First-principles data

Formula  Symmetry  System  Functional  Remark  Result
tetragonal RhW  No. 123  -  LDA  without LO-TO splitting  maximum zone-center phonon frequency (no LO-TO splitting) 185 cm^-1
tetragonal CdNa₂SiSe₄  No. 121  -  r2SCAN+D3(BJ)  without LO-TO splitting  maximum zone-center phonon frequency (no LO-TO splitting) 409 cm^-1
SnGeSc2S5  R3m  -  r2SCAN+rVV10  -  VRH shear modulus G 17.07 GPa; Young's modulus (Voigt–Reuss–Hill average) 42.77 GPa; C11 97.64 GPa; C12 28.15 GPa; C13 13.96 GPa
cubic Cr₈N  No. 225  -  MACE-MPA-0 (machine-learned potential)  doubtful: the cell is unstable against strain in DFT  C11 124.4 GPa; C12 183.5 GPa; C44 48.77 GPa
rhombohedral Al₂In₃P₄As  No. 160  -  r2SCAN+D4  doubtful  electron effective mass m* 0.12 m0
rhombohedral WPbF₆  No. 148  -  r²SCAN  without LO-TO splitting  maximum zone-center phonon frequency (no LO-TO splitting) 568 cm^-1
orthorhombic Al₂InP₃  No. 71  on the lattice of GaAl2P3  HSE03  -  calculated VBM–CBM gap 0.00 eV
monoclinic TeSe₂  No. 5  +0.8% uniaxial strain along [010]  optB86b-vdW  doubtful: it relaxed to a cell whose proportions differ from the given one's by over 8%  E_strained − E_unstrained 0.116 meV per atom; uniaxial stress (+ tensile, − compressive) 0.221 GPa
tetragonal PbGe₇  No. 121  -  BEEF-vdW  -  formation energy from the elements 0.10 eV atom⁻¹
trigonal Sr₂CN₂F₂  No. 164  -  PET-MAD-S 1.6 (machine-learned potential)  -  formation energy from the elements -2.42 eV atom⁻¹
Zr2Pt2AlSb  I-42d  on the lattice of Zr2Ni2AlSb  PBEsol  without LO-TO splitting  maximum zone-center phonon frequency (no LO-TO splitting) 368 cm^-1
tetragonal Bi₂AsN  No. 123  -  HSE06  doubtful  ⟨v_F⟩ 5.271 10⁵ m/s
Ti2WIn  P4/mmm  -  PBEsol+DMFT  -  largest long-lived d-shell local moment in the paramagnetic state 0.086 Bohr magnetons; largest instantaneous d-shell magnetic moment 1.612 Bohr magnetons; ratio of the quasiparticle effective mass to the band mass 1.119
Mo3Ir  Pm-3n  +1% uniaxial strain along [111]  PBEsol  -  lowest optical-branch frequency at the BZ center (negative for an imaginary mode) 87.11 cm^-1
rhombohedral AlBN₂  No. 160  at 10 GPa  r²SCAN  -  average volume per atom 7.9 Å^3/atom
tetragonal NbTiGe  No. 139  -  PBEsol  -  bulk modulus K 155 GPa